Computed values

DFT (PBEsol) predicts that the (110) surface of rock-salt NbC [Fm-3m] (7.9 Å film) has a surface energy of 3.4 J/m². Measurements on NbC (Fm-3m) find a mean surface energy of 2.35 J/m².
DFT (r2SCAN) gives Nb4As3P [Cm] an a-axis lattice constant of 12.17 Å, a lattice parameter b of 3.436 Å and a lattice parameter c of 6.846 Å.
hybrid DFT (HSE06) predicts that a neutral selenium vacancy (site 3 of 3) in CuGeLa3Se7 [P6_3] (supercell size: 24 atoms) (remark: doubtful: the step to a band edge, which was taken from another method's bands, may not hold here) has a theoretical widest band gap in the vicinity of the Fermi level of 2.063 eV and a theoretical HOMO-LUMO gap of 2.063 eV. In experiments on undoped CuGeLa3Se7 (hexagonal, P63), the band gap is 2.0 eV (approximate value).
DFT (PBEsol) gives CHfN2Ti2 [Cm] (biaxially strained by -1.5% in the (11-20) plane) an a-axis lattice constant of 5.258 Å, a lattice parameter b of 3.110 Å and a lattice parameter c of 7.373 Å.